Computed values

PBEsol+SOC predicts that LaCuSb<sub>2</sub>O<sub>7</sub>Cl (P4/mmm, #123) (at 6 GPa) has a largest local spin magnetic moment μ<sub>spin</sub> of 0.550 μ_B and a maximum absolute m<sub>orb</sub> over all atomic sites of 0.037 μ_B.
PET-OMat-S+D3(BJ) (machine-learned potential) gives C<sub>7</sub>H<sub>5</sub>IO<sub>2</sub> (P2<sub>1</sub>, #4) (at 4.5 GPa) (remark: without LO-TO splitting) a highest phonon wavenumber at q = 0 (without LO–TO splitting) of 3149 cm-1.
PET-OMat-S (machine-learned potential) predicts that RhNiCuAl (Pmmm, #47) has a bulk modulus B of 177 GPa.
r²SCAN gives Mn<sub>2</sub>Pd<sub>3</sub>Ni (C2/m, #12) (-2.4% uniaxial strain along [010]) a near-Fermi-level density of states (DOS, window half-width ≈ 0.2 eV) of 0.551 states/eV per atom, a spin polarization ratio near the Fermi energy of -49.66 % and a largest local spin magnetic moment μ<sub>spin</sub> of 4.072 μ_B.
PBEsol gives PdPt3Si4 (Cc) a cell volume per atom of 14.8 Å3/atom.
PBEsol+SOC gives C<sub>7</sub>H<sub>7</sub>Cl<sub>2</sub>CuN<sub>7</sub> (P-1, #2) a largest local spin magnetic moment μ<sub>spin</sub> of 0.508 μ_B and a maximum absolute m<sub>orb</sub> over all atomic sites of 0.069 μ_B.
GW (G0W0@r2SCAN) predicts that RuO4 (C2/c) (at 1.5 GPa) has a strong-absorption onset (α = 10 μm⁻¹) of 5.283 eV, a 589 nm reflectivity of 14.79 %, a n(589 nm) of 2.250, an absorption index k at 589 nm of 0.000, a n(193 nm) of 1.830 and an absorption index k at 193 nm of 2.399.
PET-OMat-S (machine-learned potential) predicts that NpCu4Al8 (I4/mmm) (+1.5% biaxial strain in the (001) plane) has an energy difference ΔE with respect to the unstrained lattice of 4.286 meV atom⁻¹ and an average in-plane stress (σ<sub>xx</sub> + σ<sub>yy</sub>)/2 (tensile > 0) of 2.923 GPa.